First-principles data

a free-standing (-101) film of 10 cation layers cut from monoclinic (P21/c) HfO2, bare by one-shot HSE06 on r2SCAN+rVV10 orbitals and geometries (remark: not checked against measurements) -> surface energy γ (mean of both faces) 1.47 J m-2, E_rel (reference: bulk monoclinic P21/c) 318.6 meV per cation
isolated ZrO2(111) slab of 5 cation planes built from the cubic P-43m phase, at -1.5% biaxial strain, bare, held to its symmetry by r2SCAN on r2SCAN+rVV10 geometries (remark: not checked against measurements; keeps its phase only while its symmetry is held) -> surface energy γ (mean of both faces, relative to the equally strained crystal) 1.04 J m-2, formation energy from unstrained monoclinic (P21/c) bulk 412.6 meV per cation, ΔE_vac (P+ surface minus P− surface) -0.07 eV